Simulation summary

Within DFT (PBEsol), orthorhombic Ta3Ir12Ge2 (C222) is found to have a magnetization M of 0.00 μ_B/atom.